DFT results

SevenNet-l3i5 (machine-learned potential) gives Cu3Se2 (#155) (remark: without LO-TO splitting) a highest zone-center phonon of 198 cm-1.
vdW-DF-cx gives hafnium nitride (#194) (initially NiAs-type) a density of states within about 0.2 eV of the Fermi level of 0.352 states/eV per atom and a mean Fermi velocity of 5.050 10⁵ m/s.
DFT-PBEsol gives NaBa2O6At (#225) a theoretical band gap of 1.05 eV.
DFT (LDA) predicts that BaPbO2 (#123) has a formation energy of -2.10 eV/atom.
PET-OMat-S (machine-learned potential) predicts that Pd3InSn2 (#187) (pressure: 1 GPa) has a volume of 20.8 Å³/atom.
DFT-r2SCAN gives BaAg2AlSe4 (#121) a volume of 26.0 Å³/atom.
DFT-HSE06 predicts that CdZnSeTe (#160) has a formation energy of -0.64 eV/atom.
DFT-r2SCAN gives YCr2Si2 (I4/mmm) a lattice constant a of 3.983 Å, a lattice constant c of 10.71 Å, a density of 4.870 g/cm³ and a mean distance to the nearest neighbour of 2.558 Å.